First-principles data

| compound | system | functional | remark | isotropic part of the ⁶⁷Zn hyperfine interaction [MHz] | ⁶⁷Zn HFC tensor principal value of least magnitude [MHz] | ⁶⁷Zn hyperfine principal value (intermediate in magnitude) [MHz] | largest-magnitude principal component of the zinc-67 hyperfine interaction [MHz] |
|---|---|---|---|---|---|---|---|
| low-density amorphous InGaZnO₄ (5.53 g/cm³) | Zn atom (neighbours O at 1.87 and 1.98 Å; nearest metal Ga at 2.96 Å; 1.67 Å from the defect) with the most spin in its sphere at an O vacancy (charge +1; the missing O was bonded to 2 In, 1 Ga and 1 Zn; nearest metals Zn at 1.7 Å, Ga at 1.9 Å, In at 2.3 Å, In at 2.7 Å and Zn at 3.8 Å) | HSE06 on r2SCAN geometries | not checked against measurements; a learned potential made the glass; the isotropic part lacks core polarization; this form is never the stable one in HSE06 | 439 | 428 | 428 | 461 |